Formula	Symmetry	System	Functional	Remark	Result
Ta₄Ti₂SnPb	C2	-	r2SCAN+SOC	-	calculated energy gap 0.00 eV
Rb₂MnCu₂Te₄	-	(110) film, ~8 Å thick, indexed on the ordered crystal's axes, outermost Te replaced by Se	PBEsol	-	mean nearest-neighbor separation 2.664 angstrom; vertical height h between the lowest and highest atoms 7.537 angstrom; first-neighbor distance from a substitutional site to the film's host atoms 2.250 angstrom
Mg₂Zn₂SSe₃	Cm	-	vdW-DF2	-	calculated energy gap 1.49 eV
sodium acid fluoride (NaHF₂)	Pnnm	cadmium replacing sodium, substituted fraction x = 1/8	PBEsol	-	substitutional energy 3.98 eV
YFeF6	Fm-3m	(001) surface, 4.1 Å film	PBEsol+DMFT	-	maximum long-time d-shell magnetic moment in the paramagnetic phase 4.797 μ_B; largest instantaneous d-shell magnetic moment 4.816 μ_B
CaIn₅O₈	F-43m	lead replacing indium (4-fold site), substituted fraction x = 1/20	optB88-vdW	-	density of states N(E) averaged over approximately EF ± 0.4 eV 0.077 states/eV per atom
In₄SiGeS₁₀	P1	-	PET-OMat-S (machine-learned potential)	-	bulk modulus K 17 GPa
PdSn₄	C2/m	gold replacing palladium, substituted fraction x = 1/6	PBEsol	-	density of states N(E) averaged over approximately EF ± 0.4 eV 0.449 states/eV per atom
CdZn₂S₂Te	Imm2	-	HSE06	doubtful: it includes the strain energy of another functional's geometry	formation energy from the elements -0.76 eV per atom
NiAg₂Zn₅	I4/mmm	-	PBEsol	-	bulk modulus K 124 GPa
Hf₄C₂SbTe	P-6m2	silicon replacing carbon, substituted fraction x = 1/8	optPBE-vdW	-	substitutional energy 1.77 eV
Pd₃Cd₄	Immm	-	PET-OMat-S (machine-learned potential)	-	mean atomic volume 18.2 A^3/atom
CaLa₂O₂	I4/mmm	-	PBEsol	-	mean atomic volume 29.9 A^3/atom
FePdP (100) surface	P4/nmm	5.4-Å-thick slab	HSE06	-	work function φ 4.87 eV
MnCu3Al6	P3m1	(11-20) surface, 8.2 Å film	HSE12s	-	calculated energy gap 0.00 eV
trigonal GST427	-	neutral tellurium-site vacancy (site 2 of 4), 52-atom simulation cell	HISS	-	calculated ε(lowest unoccupied) − ε(highest occupied) 0.105 eV
HfTi2SiO8	Imm2	(010) surface, 9.7 Å film	N12-SX	-	VBM depth below vacuum 7.86 eV
Y2Cr2CSi2	C2/m	Sb substituting for Si, 1 in 8	PET-MAD-S 1.6 (machine-learned potential)	-	substitutional energy 0.51 eV
W₂TiMoTe₈	P1	neutral tungsten-site vacancy, 24-atom simulation cell	LDA	-	density of states N(E) averaged over approximately EF ± 0.4 eV 0.715 states/eV per atom
Cu₆SeS₃Cl₄	R3	-	MACE-MPA-0 (machine-learned potential)	-	bulk modulus K 42 GPa
Rh₃Ga (311) surface	Pm-3m	11.4-Å-thick slab	HSE06	-	work function φ 4.77 eV
CsMo3S3	P63/m	Ru substituting for Mo, 1 in 12	SOGGA	doubtful: the moment doesn't fit the electron count, so bands are partly filled on this k-mesh	cell spin magnetic moment 1.331 μ_B; maximum atom-resolved spin moment 0.376 μ_B
double perovskite strontium aluminum niobate	-	manganese replacing niobium, substituted fraction x = 1/4	r2SCAN	doubtful: the moment doesn't fit the electron count, so bands are partly filled on this k-mesh	cell spin magnetic moment 3.333 μ_B; maximum atom-resolved spin moment 2.764 μ_B
Sc₂Nb₂Fe₂SiGe₃	Cm	-	r2SCAN	-	mean nearest-neighbour (NN) distance of silicon for a coordination number of 9 2.545 angstrom; mean nearest-neighbour (NN) distance of germanium for a coordination number of 9 2.688 angstrom